First-principles data

rev-vdW-DF2 predicts that splitting of chemisorbed or physisorbed CHCCC into CCC* + CH* on aluminum-terminated θ-CuAl2(001) (remark: not checked against measurements; the surface itself rearranges) has a reaction energy with each species adsorbed separately of 0.15 eV. r2SCAN-D4//ωB97X-D3(BJ) gives gaseous Ni(C2H4)(CO)2 (name: dicarbonyl(ethylene)nickel) (remark: not checked against measurements) an EA (vertical) of 0.32 eV, an adiabatic electron affinity (EA_a) of 0.56 eV and a vertical electron detachment energy of the anion of 0.64 eV.